Pb3MgSe2Te2 (space group Cmmm, No. 65) / M06-HF / computed band gap: 5.7 eV
ZrVI6 (space group P-31m) / mTASK / computed band gap: 1.4 eV
Hf4Ta4MnRu7 (space group P-43m) / OFR2 / computed band gap: 0.0 eV
Ni5FeV2 (space group Cmmm, No. 65) / PBEsol+DMFT / computed band gap: 0.0 eV
C2BiO3 (space group C2/m, No. 12) / TPSS / computed band gap: 2.3 eV
Ba2Ca2SbBiSe (space group I4mm) / HSE12 / computed band gap: 1.2 eV
Mg2MoO5 (space group Cmcm), at 10 GPa / DD-r2SCANH / computed band gap: 3.7 eV
BaSiS3 (space group C2/m, No. 12), lattice fixed to that of BaSiSe3 / GLLB-SC / computed band gap: 5.3 eV